Simulation summary

Task: estimate the r²SCAN result for a recoiling F atom in AlF3 (α-AlF3 structure, bonded to 2 Al, 176-atom cell at 0 K, kicked about 3° off the line of one of its bonds, towards that neighbour, 3° from pointing at a bonded neighbour, 124° from the c axis, on a line that passes 0.1 Å from the Al atom 1.8 Å ahead, one trajectory after a recoil of 56.3 eV) (remark: not checked against measurements; the pseudopotentials are a few % off in the closest collision).
Answer: potential energy over the perfect crystal's (at the trajectory's highest frame) 37.76 eV